According to PET-MAD-S 1.6 (machine-learned potential), BaCaAg2As2 [P-3m1] has an enthalpy of formation of -0.92 eV atom⁻¹.
According to optB88-vdW, LaScMo10 [I4/mmm] (remark: doubtful: it includes the strain energy of another functional's geometry) has an enthalpy of formation of 0.15 eV atom⁻¹.
According to BLYP, Zn2SnSiP4 [I-4] has an enthalpy of formation of -0.28 eV atom⁻¹.
According to PBEsol+D3(BJ), SO2 [Aea2] has an enthalpy of formation of -1.13 eV atom⁻¹.
At the mBEEF level, FrAlTe2 [P63/mmc] shows an enthalpy of formation of -0.70 eV atom⁻¹.
At the PET-MAD-S 1.6 (machine-learned potential) level, MgScTi [I4mm] shows an enthalpy of formation of 0.08 eV atom⁻¹.
According to PBEsol, TiMoRuPt [Ama2] has an enthalpy of formation of -0.34 eV atom⁻¹.
At the HSE06 level, YFe2GeSi [I4mm] (remark: doubtful) shows an enthalpy of formation of -0.26 eV atom⁻¹.
At the PBEsol+D3(BJ) level, Rb4CdP2 [R-3m] shows an enthalpy of formation of -0.31 eV atom⁻¹.
At the PBEsol level, Ag2CdSnS2Se2 [Fmm2] shows an enthalpy of formation of -0.32 eV atom⁻¹.
At the SCAN+rVV10 level, TiW2MoS2Se6 [Pmm2] (remark: doubtful: it includes the strain energy of another functional's geometry) shows an enthalpy of formation of -0.76 eV atom⁻¹.
At the PBEsol level, YAuC2 [Amm2] (remark: doubtful: it relaxed to a cell whose proportions differ from the given one's by over 8%) shows an enthalpy of formation of 0.21 eV atom⁻¹.